Within WC, hexagonal LiBi (space group #194) is found to have a mean magnitude of the group velocity on the Fermi surface of 6.533 10⁵ m/s.